At the one-shot HSE06 on r²SCAN+rVV10 orbitals and geometries level, a vacuum-separated Hf0.5Zr0.5O2 (110) slab containing 8 cation planes and constructed from the tetragonal structure (space group P42/nmc) (Miller indices referred to a 3.6 × 3.6 × 5.2 Å cell, alternating Hf and Zr planes, clean surface) (remark: not checked against measurements; it may have no barrier to the lower form; only metastable) shows a surface energy (mean of both faces) of 1.63 J/m2 and an energy relative to the bulk monoclinic (P21/c) phase of 458.6 meV per cation.